Calculated properties

formula; space group; method; result
CaSc2Ga6; Immm, #71; DFT-r2SCAN; "interband ε_2 at 0.5 eV 9.0; interband ε_2 at 0.75 eV 13; interband ε_2 at 1 eV 13; interband ε_2 at 1.25 eV 22; interband ε_2 at 1.5 eV 21; interband ε_2 at 2 eV 29"
EuY3(PO4)4; Cm, #8; DFT-HSE06; calculated energy band gap 3.55 eV
BaBi2F12; P-1; r2SCAN+rVV10; "in-plane m_e* 1.0 m₀; density of states effective mass for electrons 0.96 m₀; conduction-band effective DOS at 300 K 2.3e+19 cm⁻³; CB1–CB2 separation 0.62 eV; effective mass of a hole (m*_h) 23 m₀; in-plane effective mass of holes 18 m₀"
ZnInGa; C2/m, #12; DFT-r2SCAN; "intraband plasma frequency 7.62 eV; root mean square (RMS) electron velocity on the Fermi surface 11.7 ×10⁵ m/s; product of resistivity and mean free path 10.6 ×10⁻¹⁶ Ω m²; lowest Drude plasma frequency 6.50 eV; Drude plasma energy (maximum over directions) 8.37 eV; product of resistivity and electron mean free path along the most favourable axis 9.04 ×10⁻¹⁶ Ω m²"